initially bare tetragonal SrTiO3(001), SrO-ended, after replacing 5.0 O per nm² by S, 1.21 nm² cell by r²SCAN+rVV10 (remark: from a provisional projection) -> back-bond strength as mean ICOHP before modification, Ti–O bonds that stay intact at surface Ti bonding to 1 added S -4.44 eV, post-modification mean ICOHP of surviving back bonds to O at surface Ti bonded to 1 added S -4.69 eV
fluorinated anatase TiO2(001) carrying 4.7 atop F per square nanometre, after uptake of 6.2 HF per square nanometre, 1.28 nm² cell by r²SCAN+rVV10 (remark: a rebuilt layer, which a real surface needn't reach; from a provisional projection) -> back-bond strength as mean ICOHP before modification, Ti–O bonds that stay intact at surface Ti bonding to 2 added F -4.27 eV, post-modification mean ICOHP of surviving back bonds to O at surface Ti bonded to 2 added F -4.35 eV
reconstructed alpha-cristobalite SiO2(101) slab with NH2, 2.5 NH2 per nm² swapped for F, 1.63 nm² cell by r²SCAN+rVV10 (remark: from a provisional projection; the surface is metastable, as it has a lower form) -> back-bond strength as mean ICOHP before modification, Si–O bonds that stay intact at surface Si bonding to 1 added F -8.89 eV, post-modification mean ICOHP of surviving back bonds to O at surface Si bonded to 1 added F -9.16 eV
initially clean rutile GeO2(110) with 2.8 adsorbed HF molecules per nm², 1.07 nm² cell by r²SCAN+rVV10 (remark: from a provisional projection; sensitive to the slab's thickness) -> back-bond strength as mean ICOHP before modification, Ge–O bonds that stay intact at surface Ge bonding to 1 added F -6.25 eV, post-modification mean ICOHP of surviving back bonds to O at surface Ge bonded to 1 added F -5.38 eV